In2GaAlN4 [Pm, no. 6] | HSE06 hybrid DFT | average distance from the N site to its 4 nearest neighbors 2.045 Å
InGa6N4Sb3 [Cm] | r2SCAN meta-GGA (remark: doubtful: the result may have an error that comes from the set-up or the analysis) | average distance from the N site to its 4 nearest neighbors 2.063 Å
Al5N3As2 [Cm, no. 8] | r2SCAN meta-GGA | average distance from the N site to its 4 nearest neighbors 1.964 Å
In3AlN3As [Cm, no. 8] | HSE06 hybrid DFT | average distance from the N site to its 4 nearest neighbors 2.137 Å
In2Al2N3Sb [Cm, no. 8] | r2SCAN meta-GGA | average distance from the N site to its 4 nearest neighbors 2.094 Å
Al4SbN3 [P21, no. 4] | HSE06 hybrid DFT | average distance from the N site to its 4 nearest neighbors 1.919 Å
GaAlN2 [Cm, no. 8] | r2SCAN meta-GGA | average distance from the N site to its 4 nearest neighbors 1.920 Å
InGa2N2Sb [Cm] | r2SCAN meta-GGA | average distance from the N site to its 4 nearest neighbors 2.075 Å
InGa3N3As [Cm] | r2SCAN meta-GGA | average distance from the N site to its 4 nearest neighbors 2.050 Å